Computed values

Q: What does LAK on r²SCAN geometries give for an O atom (bonded to 1 In, 1 Ga and 1 Zn; 2.79 Å from the defect) at an O vacancy holding two H (charge +2; as one H on metal and a hydroxyl; the missing O was bonded to 2 In and 2 Zn; nearest metals Zn at 1.7 Å, Zn at 1.9 Å, In at 2.9 Å, In at 3.4 Å and Ga at 3.5 Å) in amorphous InGaZnO₄ cooled from the melt at 270 K/ps (remark: such values missed their lab check; a learned potential made the glass; includes a lasting rearrangement of the glass)?
A: The quadrupole coupling C_Q of ¹⁷O is 4.30 MHz.